Computed values

SiCl3I(a) → SiCl2I(a) + Cl(a) step on the C49-TiSi2(021) slab terminated by Si (bulk cell with a < c < b) / harmonic transition-state theory on optB88-vdW//rev-vdW-DF2 (remark: the same calculation in rev-vdW-DF2 missed its lab check on barriers) / log₁₀ of the forward rate constant kf (s⁻¹) at 200 °C 6.5 / log₁₀ of the forward rate constant kf (s⁻¹) at 300 °C 7.6 / log₁₀ of the forward rate constant kf (s⁻¹) at 400 °C 8.3 / log10 of the fraction of gas-phase collisions with the surface that lead to reaction at 300 °C -4.8
dissociation step *CH2C(O)CHCCHC → *CCHCCHCO + *CH2 on the (111) facet of Rh / harmonic transition-state theory on r²SCAN+rVV10//rev-vdW-DF2 (remark: the same calculation in rev-vdW-DF2 missed its lab check on barriers; the slab's lower magnetic state isn't used) / log₁₀ of the forward rate constant kf (s⁻¹) at 200 °C 1.1 / log₁₀ of the forward rate constant kf (s⁻¹) at 300 °C 3.3 / log₁₀ of the forward rate constant kf (s⁻¹) at 400 °C 4.9 / log10 of the site-normalized backward rate constant in s⁻¹ at unit coverages, 300 °C 3.0
(CH3)2NNH2* decomposition to CH3N(CH2)NH2* + H* over Ru(0001) in the presence of coadsorbed ethylcyclopentadienyl (EtCp) at 1.9 nm⁻², surface cell area 1.59 nm² / harmonic transition-state theory on r²SCAN+rVV10//rev-vdW-DF2 (remark: the same calculation in rev-vdW-DF2 missed its lab check on clean surfaces' barriers; may be too fast, as any rise to the separated fragments isn't counted) / log₁₀ of the forward rate constant kf (s⁻¹) at 200 °C 5.9 / log₁₀ of the forward rate constant kf (s⁻¹) at 300 °C 7.1 / log₁₀ of the forward rate constant kf (s⁻¹) at 400 °C 7.9
the reaction Mo(N(CH3)2)(NH)* → Mo(NH)* + N(CH3)2* on Mo/N-terminated β-Mo2N(001) / harmonic transition-state theory on optB88-vdW//rev-vdW-DF2 (remark: the same calculation in rev-vdW-DF2 missed its lab check on barriers) / log₁₀ of the forward rate constant kf (s⁻¹) at 200 °C -4.7 / log₁₀ of the forward rate constant kf (s⁻¹) at 300 °C -1.7 / log₁₀ of the forward rate constant kf (s⁻¹) at 400 °C 0.5
SiH2F(ads) → SiHF(ads) + H(ads) on Si-terminated tetragonal MoSi2(112) / harmonic transition-state theory on rev-vdW-DF2 (remark: this method missed its lab check on barriers; the path may rise further; only an estimate, as no saddle converged) / log₁₀ of the forward rate constant kf (s⁻¹) at 200 °C 7.0 / log₁₀ of the forward rate constant kf (s⁻¹) at 300 °C 7.9 / log₁₀ of the forward rate constant kf (s⁻¹) at 400 °C 8.5 / log10 of the site-normalized backward rate constant in s⁻¹ at unit coverages, 300 °C 5.6
Al(CH3)3F(a) → Al(CH3)3(a) + F(a) on IrAl(110)-Al/Ir / harmonic transition-state theory on r²SCAN+rVV10//rev-vdW-DF2 (remark: the same calculation in rev-vdW-DF2 missed its lab check on barriers) / log₁₀ of the forward rate constant kf (s⁻¹) at 200 °C -5.5 / log₁₀ of the forward rate constant kf (s⁻¹) at 300 °C -2.2 / log₁₀ of the forward rate constant kf (s⁻¹) at 400 °C 0.1
decomposition of surface-bound MoCl4 to surface-bound MoCl3 and Cl on Mo(110) already carrying 8.0 Cl adatoms per nm², surface cell area 1.12 nm² / harmonic transition-state theory on optB88-vdW//rev-vdW-DF2 (remark: the same calculation in rev-vdW-DF2 missed its lab check on clean surfaces' barriers; the layer rearranges into a higher form than its reference, and a lower one may exist; an adsorbed state may be short-lived; the barrier may be far too high, as the path may not begin at the reactant's lowest pose; may be too fast, as any rise to the separated fragments isn't counted) / log₁₀ of the forward rate constant kf (s⁻¹) at 200 °C 7.9 / log₁₀ of the forward rate constant kf (s⁻¹) at 300 °C 8.8 / log₁₀ of the forward rate constant kf (s⁻¹) at 400 °C 9.4
reaction Ti(N(CH3)2)3(Cp)* → Ti(N(CH3)2)2(Cp)* + N(CH3)2* on Al-terminated Al3Ti(110) / harmonic transition-state theory on optB88-vdW//rev-vdW-DF2 (remark: the same calculation in rev-vdW-DF2 missed its lab check on barriers) / log₁₀ of the forward rate constant kf (s⁻¹) at 200 °C 6.2 / log₁₀ of the forward rate constant kf (s⁻¹) at 300 °C 7.1 / log₁₀ of the forward rate constant kf (s⁻¹) at 400 °C 7.8 / log10 of the site-normalized backward rate constant in s⁻¹ at unit coverages, 300 °C -4.0 / log10 of the fraction of gas-phase collisions with the surface that lead to reaction at 300 °C -3.1